Calculated properties

## Ca$_{2}$Ge$_{7}$O$_{16}$ (P$\bar{4}$b2)
r²SCAN with HSE06 band edges results
remark: only lower bounds
p type limit above valence band: 2.19 eV
n type limit below conduction band: 0.01 eV

## N$_{3}$NbSr$_{2}$ (C2/c)
r²SCAN with HSE06 band edges results
remark: only lower bounds
p type limit above valence band: 0.60 eV
n type limit below conduction band: -0.29 eV

## ordered Mg$_{0.5}$Zn$_{0.5}$Se (P3m1)
r²SCAN+rVV10 with HSE06 band edges results
p type limit above valence band: 0.07 eV
n type limit below conduction band: -0.24 eV

## ordered InAs$_{0.875}$P$_{0.125}$ (F$\bar{4}$3m)
r²SCAN+rVV10 with HSE06 band edges results
p type limit above valence band: -0.54 eV
n type limit below conduction band: -1.15 eV

## ordered ZnTe$_{0.5}$Se$_{0.5}$ (R3m)
r²SCAN+rVV10 with HSE06 band edges results
p type limit above valence band: -0.69 eV
n type limit below conduction band: -0.17 eV

## AgAl$_{2}$CuO$_{4}$ (P$\bar{6}$m2)
r²SCAN with HSE06 band edges results
remark: only lower bounds
p type limit above valence band: -1.54 eV
n type limit below conduction band: 1.05 eV

## La$_{6}$MoO$_{12}$ (R$\bar{3}$)
r²SCAN with HSE06 band edges results
remark: only lower bounds
p type limit above valence band: 1.35 eV
n type limit below conduction band: 0.69 eV

## chalcopyrite AgAlS2 (I-42d)
r²SCAN with HSE06 band edges results
p type limit above valence band: -0.07 eV
n type limit below conduction band: 1.13 eV

## corundum-type In$_{2}$O$_{3}$ (R$\bar{3}$c)
r²SCAN with HSE06 band edges results
p type limit above valence band: 0.95 eV
n type limit below conduction band: -2.10 eV

## Ca$_{4}$Nb$_{2}$O$_{9}$ (P2$_{1}$/c)
r²SCAN with HSE06 band edges results
remark: only lower bounds
p type limit above valence band: 2.03 eV
n type limit below conduction band: 0.18 eV

## BaS2 (C2/c)
r²SCAN+rVV10 with HSE06 band edges results
remark: only lower bounds
p type limit above valence band: -0.32 eV
n type limit below conduction band: 0.61 eV

## CuHfInS$_{4}$ (Imma)
r²SCAN with HSE06 band edges results
p type limit above valence band: 0.70 eV
n type limit below conduction band: -0.16 eV

## pyrochlore-type La$_{2}$O$_{7}$Zr$_{2}$
r²SCAN with HSE06 band edges results
remark: only lower bounds
p type limit above valence band: 1.26 eV
n type limit below conduction band: 0.81 eV

## YMoB4 (Pbam)
r²SCAN with HSE06 band edges results
p type limit above valence band: -1.43 eV
n type limit below conduction band: -1.10 eV

## Sr3Mg2Cu2As4 (P-3m1)
r²SCAN with HSE06 band edges results
p type limit above valence band: -1.20 eV
n type limit below conduction band: 0.58 eV

## smithsonite (CO$_{3}$Zn)
r²SCAN with HSE06 band edges results
remark: only lower bounds
p type limit above valence band: 0.72 eV
n type limit below conduction band: 1.74 eV